Simulation summary

Within N12, an aluminum-on-silicon substitution in cubic Mo6GaSi in Pm-3 (1 out of 4) is found to have a D(E) averaged from about 0.4 eV below to about 0.4 eV above E_F of 0.487 states/eV per atom.
orthorhombic Rh2ZnB in Cmcm was studied in PBEsol, where its Θ_D (elastic) equals 438.4 K.
Within SevenNet-l3i5 (machine-learned potential), Sn substituting for S (4-fold site) in AgAlS2 in P3m1 (1 in 18) is found to have a substitutional energy of 2.72 eV.
The (10-10) surface plane of trigonal Ba2Ag in P-3m1 (thickness t = 12.3 Å) was studied in r²SCAN+SOC, where its E_surf equals 0.41 J/m^2.
Within HISS, an atomically thin sheet of In3Se4 is found to have a D(E) averaged from about 0.4 eV below to about 0.4 eV above E_F of 0.146 states/eV per atom.
Within r²SCAN, orthorhombic Cu2NiO3 in Pmmn (remark: not the ground state) is found to have a net magnetization of 0.42 μB per atom.
Within PBEsol, MgScZn3 in Cmcm is found to have a D(E) averaged from about 0.2 eV below to about 0.2 eV above E_F of 0.546 states/eV per atom, an arithmetic mean of the Voigt and Reuss shear moduli of 44.10 GPa, an E_VRH of 110.0 GPa, a Poisson's ratio (Hill) of 0.247, a longitudinal wave speed c_L in a polycrystal of 5.037 km s⁻¹ and a transverse elastic wave velocity in the polycrystal of 2.918 km s⁻¹.
An iron-on-gallium substitution (site 4 of 6) in monoclinic Ga6N3As2Sb in Cm (1 out of 18) was studied in PBEsol, where its unit-cell parameter a equals 12.03 Å, its lattice parameter b equals 3.536 Å, its lattice parameter c equals 10.47 Å, its avg. dopant–NN distance (2 neighbors) equals 2.030 Å and its change in cell volume per atom equals -1.437 %.
Within MACE-MPA-0 (machine-learned potential), a neutral nickel-on-gold antisite in tetragonal La2Ni3AuAs4 in P-4m2 (40 atoms per supercell, pure elements as reference) is found to have an E_f of -0.68 eV.
Within PBEsol, Y5LuRu4Ni2 in I4/mmm is found to have a longitudinal wave speed c_L in a polycrystal of 4.639 km s⁻¹, a transverse elastic wave velocity in the polycrystal of 2.442 km s⁻¹ and a Θ_D (elastic) of 307.0 K.
Within LAK, a neutral antimony vacancy in tetragonal InB4PSb4 in I-4 (30 atoms per supercell, pure elements as reference) (remark: doubtful: it includes the strain energy of another functional's geometry) is found to have an E_f of 1.01 eV.
KNaRu2O6 in C2/c was studied in BEEF-vdW (remark: not the ground state), where its theoretical band gap equals 0.36 eV.
Within AM05, an antimony-on-germanium substitution in cubic Zr4Co7Ge6 in Im-3m (1 out of 12) is found to have a D(E) averaged from about 0.4 eV below to about 0.4 eV above E_F of 0.602 states/eV per atom.
Within HISS, the (101) surface plane of tetragonal Nb2Rh in I4/mcm (thickness t = 8.0 Å) is found to have a D(E) averaged from about 0.2 eV below to about 0.2 eV above E_F of 0.837 states/eV per atom.
Within PBEsol, a calcium-on-magnesium substitution in tetragonal MgZr9In2 in P4/mmm (1 out of 4) is found to have a D(E) averaged from about 0.4 eV below to about 0.4 eV above E_F of 0.992 states/eV per atom.
Within r²SCAN+rVV10, the (0001) surface of Pd3Te2 in R32 (7.9 Å film) is found to have an E_vac − E_F of 5.23 eV.